Computed values

| Crystal | System | Theory | Isotropic ¹⁴N hyperfine coupling a [MHz] | Axial ¹⁴N hyperfine coupling b (A∥ = a + 2b) [MHz] | Net spin on the atom (in its Voronoi cell) [electrons] |
|---|---|---|---|---|---|
| AlN (aluminum nitride) | Ca–Y complex (Ca(Al)–Y(Al)), charge +1, spin 1, about Cs symmetry, nucleus: N with 4 Al at 1.86 to 1.90 Å, 2.79 Å from the atom with the most spin, mean of 2 alike | PBEsol on HSE06 geometries | 1.02 | 1.71 | 0.065 |